Calculated properties

With PBEsol, we obtain for GaAl4P5 [Imm2] (at 1.5 GPa) (remark: without LO-TO splitting) a highest optical phonon frequency at Γ of 456 1/cm.